Calculated properties

When nickel diffusing interstitially in wurtzite AlN (q = +2, unpaired electrons: 2) is calculated with HSE06 hybrid DFT, the migration energy barrier E_m parallel to the (0 0 1) plane is 1.88 eV.